First-principles data

one Pd atom filling a monovacancy 1.2 Å beneath the Rh(110) surface
functional: rev-vdW-DF2
vertical offset of Pd above the highest atoms of the clean substrate: -1.17 Å
off-site relaxation distance of palladium: 0.03 Å
shortest Pd–Rh distance: 2.65 Å
Bader effective charge of Pd: -0.09 e
greatest distance moved by a host atom: 0.05 Å